Calculated properties

Compound  Functional  Remark  Energy change on adsorbing an isolated atom on the surface (negative if bound) [eV]
single adatom of Co on Cu(100) with one quarter of its top-layer sites taken by Au  RPBE  the same calculation in r2SCAN+rVV10 missed its lab check on metal adatoms; the added element's arrangement is assumed  -2.517